Computed values

- zinc iron oxide (Zn4FeO5) in Aem2, No. 39: r2SCAN+U volume 12 Å³/atom